Computed values

[transition-state theory on r²SCAN+rVV10] bare ruthenium(0001), reaction [C4H9N]H* + HfCl4 → [C4H9N]HfCl3* + HCl at a full inhibitor layer of butylamine (bound by BuNH2 → C4H10N* + ½ H2; 2.5 per nm²), at a gas pressure of 10 Pa, in a 1.57 nm² simulation cell (remark: not checked against measurements; from a constrained structure, not a true saddle; the products lie above the transition state; with estimated vibrations): log10 of the frequency factor for reaction of the adsorbed molecule in s⁻¹ at 250 °C = 13.1, log10 of the rate constant from the adsorbed state in s⁻¹ at 250 °C = -3.2
[transition-state theory on r²SCAN+rVV10] bare W(110), reaction Mo(CO)6 → Mo(CO)6* (between the inhibitors) at a full inhibitor layer of 2,2,6,6-tetramethyl-3,5-heptanedione (enol) (bound by Hthd → C11H19O2* + ½ H2; 1.3 per nm²), 1.48 nm² cell, gas at 10 Pa (remark: not checked against measurements; from a constrained structure, not a true saddle; its electronic state is in doubt; the top may be a constrained point on the way into the layer; with estimated vibrations): log10 of the frequency factor for reaction of the adsorbed molecule in s⁻¹ at 250 °C = 10.4, log10 of the rate constant from the adsorbed state in s⁻¹ at 250 °C = 0.9
[transition-state theory on r²SCAN+rVV10] amorphous SiO2 with 4.1 OH per nm², reaction [CH3O3S]* + Ru(tmm)(CO)3 → [CH3O3S]Ru(tmm)(CO)2* + CO (Ru(tmm)(CO)3 = tricarbonyl(trimethylenemethane)ruthenium) at a full inhibitor layer of methanesulfonic acid (bound by MeSO3H + OH* → CH3SO3* + H2O; 3.4 per nm²), less one molecule per cell,, 1.45 nm² cell, gas at 10 Pa (remark: not checked against measurements; an unconfirmed saddle; one patch of a glass that a learned potential made; the slab has a lower form; with estimated vibrations): log10 of the frequency factor for reaction of the adsorbed molecule in s⁻¹ at 250 °C = 11.9, log10 of the rate constant from the adsorbed state in s⁻¹ at 250 °C = -7.6
[transition-state theory on r²SCAN+rVV10] amorphous Si₃N₄ with surface densities of 4.3 NH₂ and 4.3 NH per nm², reaction Mo(MeCp)(CO)2(NO) → Mo(MeCp)(CO)(NO)* + CO (Mo(MeCp)(CO)2(NO) = dicarbonyl(methylcyclopentadienyl)(nitrosyl)molybdenum) at a full inhibitor layer of acetic acid (bound by AcOH + NH2* → C2H3O2* + NH3; 4.3 per nm²), less one molecule per cell,, at a gas pressure of 10 Pa, in a 1.16 nm² simulation cell (remark: not checked against measurements; its edge-sharing tetrahedra may be unusually reactive; one patch of a glass that a learned potential made; the slab has a lower form; with estimated vibrations): log10 of the frequency factor for reaction of the adsorbed molecule in s⁻¹ at 250 °C = 12.1, log10 of the rate constant from the adsorbed state in s⁻¹ at 250 °C = -5.4
[transition-state theory on r²SCAN+rVV10] amorphous Al2O3 with 7.2 OH per nm², reaction O-H* + Ru(tmm)(CO)3 → O-Ru(CO)3(tmm·H)* (Ru(tmm)(CO)3 = tricarbonyl(trimethylenemethane)ruthenium) at a full inhibitor layer of aniline (bound by aniline + OH* → C6H6N* + H2O; 4.5 per nm²), less one molecule per cell,, 1.11 nm² cell, gas at 10 Pa (remark: not checked against measurements; a surface atom is drawn up, over an unknown barrier; from a constrained structure, not a true saddle; one patch of a glass that a learned potential made; the slab has a lower form; with estimated vibrations): log10 of the frequency factor for reaction of the adsorbed molecule in s⁻¹ at 250 °C = 12.0, log10 of the rate constant from the adsorbed state in s⁻¹ at 250 °C = -23.2
[transition-state theory on r²SCAN+rVV10] amorphous HfO₂ surface with an OH density of 6.7 nm⁻², reaction O-H* + Ru(EtCp)2 → O-Ru(EtCp)* + EtCpH (Ru(EtCp)2 = bis(ethylcyclopentadienyl)ruthenium) at a full inhibitor layer of ethanol (bound by EtOH + OH* → C2H5O* + H2O; 5.9 per nm²), at a gas pressure of 10 Pa, in a 1.19 nm² simulation cell (remark: not checked against measurements; from a constrained structure, not a true saddle; one patch of a glass that a learned potential made; with estimated vibrations): log10 of the frequency factor for reaction of the adsorbed molecule in s⁻¹ at 250 °C = 12.5, log10 of the rate constant from the adsorbed state in s⁻¹ at 250 °C = -52.8
[transition-state theory on r²SCAN+rVV10] bare copper(111), reaction Hf(OtBu)4 → Hf(OtBu)3* + OtBu* (Hf(OtBu)4 = tetrakis(tert-butoxo)hafnium) at a full inhibitor layer of 3-hexyne (bound by hexyne → C6H9* + ½ H2; 2.7 per nm²), at a gas pressure of 10 Pa, in a 1.48 nm² simulation cell (remark: not checked against measurements; a higher saddle may lie on the way; an unconfirmed saddle; with estimated vibrations): log10 of the frequency factor for reaction of the adsorbed molecule in s⁻¹ at 250 °C = 12.7, log10 of the rate constant from the adsorbed state in s⁻¹ at 250 °C = -23.3
[transition-state theory on r²SCAN+rVV10] bare molybdenum(110), reaction Mo(NtBu)2(NMe2)2 → Mo(NtBu)(NMe2)2* + NtBu* (Mo(NtBu)2(NMe2)2 = bis(tert-butylimido)bis(dimethylamido)molybdenum) at a full inhibitor layer of butylphosphonic acid (bound by BuPO3H2 → PC4H10O3* + ½ H2; 5.9 per nm²), at a gas pressure of 10 Pa, in a 1.54 nm² simulation cell (remark: not checked against measurements; a structure isn't fully relaxed; a surface atom is drawn up, over an unknown barrier; from a constrained structure, not a true saddle; its electronic state is in doubt; with estimated vibrations): log10 of the frequency factor for reaction of the adsorbed molecule in s⁻¹ at 250 °C = 9.5, log10 of the rate constant from the adsorbed state in s⁻¹ at 250 °C = -65.3